DFT results

loss of one H atom from adsorbed HCOOH to the Rh(111) surface, leaving HCOO* and H*, at a fluorine precoverage of 9.9 atoms per nm², in-plane cell area 1.01 nm²; optB88-vdW//rev-vdW-DF2 (remark: the same calculation in rev-vdW-DF2 missed its lab check on clean surfaces' barriers; the barrier may be too high, as the path starts above the reactants' lowest state; the clean surface's value is doubtful); difference in gas-referenced transition-state energy between the covered and clean surfaces (covered − clean): 0.44 eV
reaction Ir(C2H4)2(acac)* → Ir(CH3C(O)CC(CH3)O)(C2H4)2* + H* on Ir(111) precovered with 2.5 acac per nm², 1.61 nm² cell, acac: acetylacetonate; optB88-vdW//rev-vdW-DF2 (remark: the same calculation in rev-vdW-DF2 missed its lab check on clean surfaces' barriers; the barrier may be far too high, as the path may not begin at the reactant's lowest pose; it binds differently on the clean surface); difference in gas-referenced transition-state energy between the covered and clean surfaces (covered − clean): 1.98 eV
the reaction H2O* → OH* + H* on Ru(10-15) precovered with 5.9 C2H5 per nm², 1.35 nm² cell; RPBE//rev-vdW-DF2 (remark: the layer has a lower arrangement that the search missed; the search may have missed a lower arrangement of the layer; it binds differently on the clean surface); difference in gas-referenced transition-state energy between the covered and clean surfaces (covered − clean): 0.93 eV
HCOOH* → HCO* + OH* on (CH3)3CN-precovered Mo(110) (1.7 (CH3)3CN/nm²), in-plane cell area 1.75 nm²; RPBE//rev-vdW-DF2 (remark: the clean surface's cell may differ in width); difference in gas-referenced transition-state energy between the covered and clean surfaces (covered − clean): 0.11 eV
surface reaction MoOBr(a) → MoBr(a) + O(a) on the Si termination of Mo3Si(110) in the presence of 17.7 preadsorbed Si atoms per nm², in-plane cell area 1.35 nm²; r2SCAN+rVV10//rev-vdW-DF2 (remark: the same calculation in rev-vdW-DF2 missed its lab check on clean surfaces' barriers; the saddle has no imaginary mode on a rigid slab; the search may have missed a lower arrangement of the layer); difference in gas-referenced transition-state energy between the covered and clean surfaces (covered − clean): -0.53 eV
reaction MoH2Cp2* → MoHCp2* + H* on Si-terminated tetragonal MoSi2(112) precovered with 6.1 Cl per nm², in-plane cell area 1.65 nm²; RPBE//rev-vdW-DF2 (remark: the surface itself rearranges; the layer rearranges into a higher form than its reference, and a lower one may exist; the search may have missed a lower arrangement of the layer; may include a further rebuilding of the surface; getting through the layer probably has a higher barrier; it binds differently on the clean surface); difference in gas-referenced transition-state energy between the covered and clean surfaces (covered − clean): 1.67 eV